Computed values

[r2SCAN, of the electrons alone, at long wavelengths] tetragonal SrAlF5 (I4/m): refractive index = 1.439, linear birefringence = 0.009
[r2SCAN] orthorhombic KAcNb2O7 (Cmc2_1): mean atomic volume = 13.7 Å^3/atom
[r2SCAN+U] NASICON-type Li3V2(PO4)3 (R-3): calculated density = 2.99 g/cm3, energy relative to the most stable decomposition products = 6 meV/atom
[r2SCAN+rVV10 with independent particles and HSE06's gap, at long wavelengths] SrInCl3 (Cmc21): static birefringence Δn (IPA) = 0.018, static refractive index in the independent-particle approximation = 1.88
[r2SCAN] orthorhombic BaCdO2 (Cmcm): formation enthalpy = -1.91 eV atom⁻¹
[r2SCAN] trigonal Sr2CuSe (P3m1): net magnetic moment μ = 0.00 μ_B/atom
[r2SCAN+rVV10] K2SiAs2 (Ibam): low-frequency dielectric constant = 9.3
[r2SCAN] trigonal RbKWO4 (P3m1): mean atomic volume = 19.8 Å^3/atom